crystal; space group; theory; bulk modulus [GPa]
LaRhGa4Ge2; P4/mmm; DFT (r2SCAN); 94